DFT results

Formula, Symmetry, Case, Functional, Result
BeAl2C2, #82, -, r2SCAN, atomic volume 10.4 Å3/atom
SrB12O19, #31, compare: mixture, LDA against the same mixture relaxed again, LDA decomposition energy (compound minus competing-phase mixture) -30 meV atom⁻¹
Cu2Th3S7, P1, -, r2SCAN, shear modulus 24 GPa; Young's modulus E 66 GPa
(1 1 2)-oriented Ba2ZnO2Te surface, #127, -, r2SCAN, surface energy γ 0.52 J/m^2
(1 0 3)-oriented BeGaAsTe surface, #24, -, r2SCAN, surface energy γ 0.68 J/m^2
Na2PtCuSn2, #66, -, r2SCAN, bulk modulus B0 55 GPa
MoCo2Zn, #225, -, r2SCAN, density 9.40 g/cm^3; energy above the lowest-energy combination of other phases 69 meV atom⁻¹; atomization energy per atom 4.10 eV atom⁻¹; DOS(EF) 0.26 per eV per atom
(0 0 1)-oriented MnAl surface, #12, -, r2SCAN, work function φ 4.58 eV
(2 0 1)-oriented Ta2CrFeC3 surface, #8, -, r2SCAN, surface energy γ 1.93 J/m^2
La2CoOsAl4, #11, -, r2SCAN, magnetic moment 0.00 Bohr magnetons per atom
MnScTiO4, #74, -, r2SCAN, theoretical band gap Eg 0.21 eV
La2FeIr2, #64, -, r2SCAN, magnetic moment 0.00 Bohr magnetons per atom